With r²SCAN, we obtain for the (110) antiphase boundary in cubic gallium(III) arsenide (F-43m) (2% biaxial in-plane compression, following lateral sliding out of the ideal configuration) an expansion normal to the fault plane of 0.046 angstrom.

Calculations on the coherent twin boundary on (111) in Au (Fm-3m) (under 3% compressive strain along the plane's normal, counting the work against that constant stress) with r²SCAN (remark: rough) yield an expansion normal to the fault plane of 0.03 angstrom.

With r²SCAN, we obtain for the intrinsic stacking fault on (111) in GaSb (F-43m) (with 2×10²⁰ free holes per cm³) an expansion normal to the fault plane of 0.056 angstrom.

With r²SCAN, we obtain for the hexagonal stacking band of 4 layers on (111) in cubic iridium (Fm-3m) (for the two interfaces together) (remark: rough) an expansion normal to the fault plane of 0.01 angstrom.

Calculations on the cubic stacking inclusion, four layers thick, on (0001) in hexagonal gallium(III) phosphide (P6<sub>3</sub>mc) (for the two interfaces together) with r²SCAN yield an expansion normal to the fault plane of -0.069 angstrom and a −eΔφ across the fault, going toward the cation face (φ = electrostatic potential) of 0.012 eV.

With r²SCAN, we obtain for the (111) coherent twin boundary with a cation twin plane in cubic niobium monocarbide (Fm-3m) (remark: rough) an expansion normal to the fault plane of 0.04 angstrom.

With r²SCAN, we obtain for the I2 stacking fault on (0001) in a random wurtzite Al0.667In0.333N alloy (local composition same as the bulk alloy (unsegregated)) (remark: one plane may not have kept its fault) a fault-normal expansion of 0.038 angstrom.

Calculations on the superlattice intrinsic stacking fault on (111) in CuAu (P4/mmm) (with a shift of 1/6[11-2], after sliding sideways from the ideal structure) with r²SCAN (remark: rough) yield an expansion normal to the fault plane of 0.03 angstrom.

With r²SCAN, we obtain for the intrinsic stacking fault (ISF) on (111) in cubic aluminum (Fm-3m) (remark: rough) an expansion normal to the fault plane of 0.05 angstrom.

With r²SCAN, we obtain for the single Shockley stacking fault (1SSF) (4,2) on the (0001) plane of hexagonal silicon carbide (P6<sub>3</sub>mc) (polytype 6H, Zhdanov indices towards the silicon face, free electron carrier density 2×10²⁰ cm^-3) an expansion normal to the fault plane of -0.001 angstrom.

Calculations on the I2 stacking fault on (0001) in GaN (P63mc) (with 2×10²⁰ free electrons per cm³) with r²SCAN yield an expansion normal to the fault plane of 0.008 angstrom.

Calculations on the superlattice intrinsic stacking fault on the (111) plane of tetragonal titanium aluminide (P4/mmm) (displaced by 1/6[11-2], at an equibiaxial in-plane strain of 2% in compression) with r²SCAN (remark: rough) yield an expansion normal to the fault plane of -0.01 angstrom.

With r²SCAN, we obtain for the intrinsic stacking fault (ISF) on (111) in cubic boron arsenide (F-43m) an expansion normal to the fault plane of 0.046 angstrom and a −eΔφ across the fault, going toward the cation face (φ = electrostatic potential) of -0.059 eV.

With r²SCAN, we obtain for the midpoint of the γ-line for 1/6[11-2] slip on (111) in a disordered fcc Cu<sub>0.75</sub>Au<sub>0.25</sub> solid solution (local composition same as the bulk alloy (unsegregated)) (remark: rough) a fault-normal expansion of 0.06 angstrom.

Calculations on the ISF on (111) in a chemically disordered fcc Ir<sub>0.75</sub>Rh<sub>0.25</sub> alloy (local composition same as the bulk alloy (unsegregated)) with r²SCAN (remark: rough) yield a fault-normal expansion of 0.00 angstrom.

With r²SCAN, we obtain for the growth-type intrinsic stacking fault (I1) on (0001) in hexagonal titanium (P6<sub>3</sub>/mmc) (2% in-plane biaxial compression) (remark: rough) an expansion normal to the fault plane of 0.04 angstrom.